DFT results

magnesium palladium silver silicide Mg4PdAg2Si in C2/m; DFT (PBEsol); cell parameter a: 7.903 angstrom; b: 4.571 angstrom; c lattice constant: 7.994 angstrom; density ρ: 5.448 g/cm^3; mean distance to the closest neighbouring atom: 2.761 angstrom; average distance d_avg from Si to the 14 nearest atoms: 3.022 angstrom